DFT results

r²SCAN+D3(BJ) run on SiI3At (Pmn21), at 4 GPa finished: reciprocal of the direction-averaged inverse hole effective mass = 0.677 m_0
r²SCAN run on Si3Bi4 (P-43m) (remark: doubtful: the gap is so narrow that the bands may be inverted) finished: reciprocal of the direction-averaged inverse hole effective mass = 0.280 m_0